First-principles data

WGeSi in Cmcm, (110) face, film 12.1 angstroms in thickness
functional: r²SCAN+rVV10
remark: doubtful: it includes the strain energy of another functional's geometry
surface energy γ: 2.2 J m-2

TaNbMo2Al12 in Pmmm, neutral vacancy on the Al sublattice (site 1 of 6), calculated in a cell of 32 atoms
functional: PBEsol
density of states within about 0.4 eV of the Fermi energy: 0.227 states/eV per atom

ZnAl2 in Immm, (001) face, film 8.5 angstroms in thickness
functional: PBE+D3
workfunction: 3.8 eV

Pt2Ni in P-3m1, (0001) face, film 12.9 angstroms in thickness
functional: SevenNet-l3i5 (machine-learned potential)
surface energy γ: 1.1 J m-2

TaMoCo6 in P-6m2, neutral vacancy on the Co sublattice (site 2 of 2), 24-atom simulation cell, with respect to the elemental phases
functional: r2SCAN
formation enthalpy: 1.9 eV

YTeF in P4/nmm
functional: PBE0@PBE
theoretical direct band gap: 1.920 eV

Ta3Nb3V2N8 in P3m1, B on the N site (site 7 of 8), 12.5% B-doped
functional: rSCAN
density of states within about 0.4 eV of the Fermi energy: 0.224 states/eV per atom

CoWP in Pnma, (010) face, film 7.5 angstroms in thickness
functional: PBEsol
workfunction: 4.9 eV